Crystal; Space group; System; Theory; Remark; Result
NbPd8; I4/mmm, #139; (100) slab, film thickness 4.1 Å; GGA-PBEsol; -; DOS within ~0.2 eV of EF 1.377 states/eV per atom
MgTiIrPt; I-4m2, #119; (100) slab, film thickness 6.2 Å; GGA-PBEsol; -; DOS within ~0.2 eV of EF 0.756 states/eV per atom
V4N2PAs; P-6m2, #187; (11-20) slab, film thickness 4.5 Å; HSEsol; -; DOS within ~0.2 eV of EF 0.243 states/eV per atom
TaV5C4; C2/m; (100) surface, 12.3 Å film; WC; -; DOS within ~0.2 eV of EF 0.864 states/eV per atom
Mg3ScNi4; P4/mmm, #123; (110) slab, film thickness 4.4 Å; r2SCAN+rVV10; -; DOS within ~0.2 eV of EF 0.732 states/eV per atom
LaPdAuAg; R3m, #160; -; GGA-PBEsol; -; "DOS within ~0.2 eV of EF 0.425 states/eV per atom; Fermi velocity averaged over the Fermi surface 5.273 10⁵ m/s; Hill shear modulus 24.29 GPa; isotropic Young's modulus in the Voigt–Reuss–Hill (VRH) scheme 66.70 GPa; C11 139.0 GPa; C12 85.57 GPa"
Mg3Si2; P43212; (100) surface, 7.8 Å film; r²SCAN; -; DOS within ~0.2 eV of EF 0.185 states/eV per atom
InAl5; P4/mmm, #123; (110) slab, film thickness 8.3 Å; GAM; doubtful; DOS within ~0.2 eV of EF 0.395 states/eV per atom
Np2Pd2In; P4/mbm, #127; (100) slab, film thickness 7.5 Å; GGA-PBEsol; "not the ground state; doubtful"; DOS within ~0.2 eV of EF 3.140 states/eV per atom
Hf2TaC2N; P3m1; (11-20) surface, 9.6 Å film; r2SCAN+SOC; -; DOS within ~0.2 eV of EF 0.324 states/eV per atom
HgCd2; I4/mmm, #139; (001) slab, film thickness 8.7 Å; r²SCAN; doubtful; DOS within ~0.2 eV of EF 0.296 states/eV per atom
Sc6FeSe2; P-62m, #189; -; HSE; -; DOS within ~0.2 eV of EF 0.702 states/eV per atom
BaAuSn3; I4mm, #107; (100) slab, film thickness 5.0 Å; r²SCAN; -; DOS within ~0.2 eV of EF 0.644 states/eV per atom
SrZnIn2Sn; I4mm, #107; -; HSE12s; -; DOS within ~0.2 eV of EF 0.215 states/eV per atom
ZrNb4Mn5; P4/mmm, #123; (101) slab, film thickness 11.9 Å; HSE12s; -; "DOS within ~0.2 eV of EF 0.499 states/eV per atom; spin polarisation in the vicinity of the Fermi level -5.58 %; largest on-site spin moment 4.352 Bohr magnetons"
Zr2NbPd; P4/mmm, #123; (110) slab, film thickness 9.5 Å; r²SCAN; -; DOS within ~0.2 eV of EF 1.122 states/eV per atom